Simulation summary

monoclinic Cd2Sn2PSb3 (C2) was studied in SOGGA, where its volume per atom equals 31.3 Å³/atom.
Within GGA-PBEsol, rhombohedral AlBAs2 (R3m) is found to have a volume per atom of 18.1 Å³/atom.
monoclinic Cu2AlBS4 (C2) was studied in SevenNet-0 (machine-learned potential), where its volume per atom equals 16.4 Å³/atom.
triclinic C12H24N2S2 (P-1) (at 3 GPa) was studied in r2SCAN+rVV10, where its volume per atom equals 7.5 Å³/atom.
Co4AgIr (P4/mmm) was studied in r²SCAN, where its volume per atom equals 12.7 Å³/atom.
Within GGA-PBEsol, tetragonal ScFeGe (I4/mmm) (treated as non-magnetic) is found to have a volume per atom of 15.7 Å³/atom.
Within TM, trigonal GaBP2 (P3m1) is found to have a volume per atom of 15.5 Å³/atom.
Within r²SCAN, orthorhombic Ta3NbW2Ag2 (Pmm2) (at 3 GPa) is found to have a volume per atom of 17.1 Å³/atom.
Within r2SCAN+rVV10, tetragonal LaScAl2O6 (P4/mmm) (at 3 GPa) is found to have a volume per atom of 9.9 Å³/atom.
Within PET-OMAD-S (machine-learned potential), monoclinic Si5Ge6C (Pm) (at 3 GPa) is found to have a volume per atom of 18.8 Å³/atom.
Within r²SCAN, Cd3Pb2Se3TeS (Cm) is found to have a volume per atom of 32.9 Å³/atom.
Within MACE-MPA-0+D3(BJ) (machine-learned potential), ScInTe3 (Cmc21) (-1.5% uniaxial strain along [100]) is found to have a volume per atom of 31.9 Å³/atom.